Computed values

Q: What does rev-vdW-DF2 give for the surface step Al(CH3)3Br* + TiBr3* → Al(CH3)2Br* + Ti(CH3)Br3* on the aluminum-terminated (110) face of Al3Ti (remark: this method missed its lab check; the program warned about an electronic state; close to its periodic image, so may depend on the cell's size; the saddle is only one stage's, and another may be higher; DFT didn't follow the whole path)?
A: The activation energy Ea (reference: reactants adsorbed separately) is 0.17 eV.